Computed values

amorphous HfO2 (6.7 OH per nm²) after substitution of Cl for OH at 3.3 per nm², recoil ejection of Hf from the surface, kick along the outward normal to Hf, 5 Hf-O and 2 Hf-Cl bonds to the surface, 3.39 Å below the highest atom, 1.19 nm² cell at 0 K, one trajectory at 15.57 eV recoil by r2SCAN molecular dynamics (remark: may be off, as the trajectory didn't conserve energy well; a learned potential made the glass) -> gain in potential energy (at 13.3 fs) 2.18 eV, gain in potential energy (at 28.3 fs) 5.30 eV, gain in potential energy (at 44.8 fs) 7.57 eV, gain in potential energy (at 67.3 fs) 9.17 eV, gain in potential energy (at 95.8 fs) 9.37 eV, gain in potential energy (at 128.5 fs) 8.95 eV
alpha-quartz SiO2(0001) bearing 9.7 geminal silanol groups per square nanometer, Si atom (bonded to 2 F, and to O of the surface) of intact adsorbed SiF2, areal coverage of 0.70 per square nanometer by HSE06 ΔSCF on r2SCAN+rVV10 geometries (remark: its lab check passed, but had no case like this) -> core-level Si 2p3/2 binding energy (from the vacuum level of the adsorbate-free surface, calibrated to one measured line) 108.18 eV, core-level Si 2p3/2 binding-energy shift (relative to the substrate's own line) -0.56 eV
Ru(EtCp) adsorbed on Ru(10-15) precovered with 11.8 O per nm², 1.35 nm² of surface per periodic cell by optB88-vdW//rev-vdW-DF2 (remark: the same calculation in rev-vdW-DF2 missed its lab check on clean surfaces; an adsorbate's ring lies on the surface, and has nearly left its metal; the search may have missed a lower arrangement of the layer; it binds differently on the clean surface) -> change in adsorption energy from the clean surface (positive if weaker) 1.35 eV